Calculated properties

* Y5ZrN6 (C2/m), interstitial Al: r²SCAN binding energy of an extra aluminum atom to the host lattice -5.56 eV, insertion voltage for a single Al atom -1.85 V, relaxation volume Ω_rel of an interstitial aluminum atom 15.6 Å^3, M_tot(host cell + one Al atom) − M_tot(host cell) 0.00 Bohr magnetons
* (0 0 1)-oriented Cu2CdSnTe3S surface (#8): r²SCAN+rVV10 surface energy σ 0.4 J m-2
* CrGa31Sb24As8 (#8): r²SCAN+rVV10 average volume per atom 27 Å³ per atom
* monoclinic ZnP2: r²SCAN crystal density 3.59 g cm⁻³, E_hull (compound itself excluded from the hull) -121 meV atom⁻¹, cohesion energy 3.08 eV atom⁻¹ [experiment: density = 3.55 g/cm³ (β, monoclinic)]
* La2MgO4 (Cmce), (010) surface: r²SCAN surface energy σ 1.1 J m-2
* La2NiGa10 (I4/mmm): r²SCAN+rVV10 net magnetization 0.0 μ_B/atom
* cubic Zn3N2: r²SCAN bulk elastic modulus 152 GPa
* MgMnB2O5 (P-1): r²SCAN bulk elastic modulus 124 GPa
* Ba5Au2O8 (#139), treated as non-magnetic: r²SCAN crystal density 7.62 g cm⁻³, cohesion energy 4.75 eV atom⁻¹
* MgPd3 (#139), hydrogen at an interstitial site: BEEF-vdW M_tot(host cell + one H atom) − M_tot(host cell) 0.00 Bohr magnetons
* Sc3Zr2N4 (#12): r²SCAN formation energy from the elements -1.9 eV atom⁻¹
* NdZnSbO (#129), start: r²SCAN: GW (G0W0@r²SCAN) (remark: 4f levels left out) computed bandgap energy 0.9 eV
* Ca3Au2Bi2 (Cmmm), (131) surface: r²SCAN surface energy σ 0.6 J m-2
* defect chalcopyrite ZnGa2Se4 (#82): the study of doping limits (r²SCAN, against HSE06's band edges) p-type Fermi-level pinning energy above the valence-band maximum 0.68 eV, n-type dopability limit below the conduction-band minimum (CBM) 0.458 eV
* ordered Hf0.75Zr0.25O2 (#2): r²SCAN crystal density 9.03 g cm⁻³, E_hull (compound itself excluded from the hull) 1 meV atom⁻¹, cohesion energy 7.77 eV atom⁻¹
* BiInSe3 (#62): r²SCAN+rVV10 average volume per atom 27 Å³ per atom
* (0001)-oriented La3MoO6 surface (#148): r²SCAN+U (remark: perhaps lowered by a distortion) surface energy σ 1.0 J m-2
* (1 1 3)-oriented CaZn2Ga surface (#38): r²SCAN surface energy σ 0.9 J m-2
* stibnite-type Bi2S3: r²SCAN+rVV10 net magnetization 0.0 μ_B/atom
* Pd5Cd2Tl (#139): r²SCAN average volume per atom 17 Å³ per atom
* ZrGe7Si16S48 (#5): r²SCANh computed bandgap energy 2.7 eV
* (2 1 1)-oriented Cr3Si-type Mo3Pt surface: RPBE adsorption energy of OH calculated with the RPBE functional -0.85 eV
* Pt2HfSi (#63): r²SCAN formation energy from the elements -1.1 eV atom⁻¹
* LaCuOTe (P4/nmm): a search for surface states (r²SCAN+rVV10) computed extent of unoccupied surface states into the band gap 0.00 eV, computed in-gap extent of occupied surface states above the bulk VBM 0.33 eV, computed part of the energy gap Eg taken up by surface states 0.33 eV
* (1 0 3)-oriented DyIr2Si2 surface (#139): r²SCAN surface energy σ 1.9 J m-2
* (0 1 1)-oriented La5Bi4Se surface (#71): r²SCAN+rVV10 surface energy σ 0.8 J m-2
* (1 1 0)-oriented LiCaSb surface (#216): r²SCAN+rVV10 ionisation energy 2.7 eV
* CrIr7N16 (#1): r²SCAN crystal density 12.33 g cm⁻³, E_hull (compound itself excluded from the hull) 323 meV atom⁻¹, cohesion energy 5.16 eV atom⁻¹, electronic density of states at the Fermi level N(EF) 0.13 per eV per atom
* Na (#229): r²SCAN net magnetization 0.0 μ_B/atom
* BiCu16P15N32 (#82): r²SCANh net magnetization 0.0 μ_B/atom
* PbZrO4 (#13): r²SCAN average volume per atom 13 Å³ per atom
* (1 1 -1)-oriented Tl8ZrTi7W8O40F8 surface (#8): r²SCAN (remark: may be polar) surface energy σ 1.0 J m-2